DFT results

Task: estimate the DFT (LDA) result for Nb4CN3 (Amm2) (P-6m2 order).
Answer: density 8.333 g/cm³ and mean distance to the nearest neighbour 2.204 Å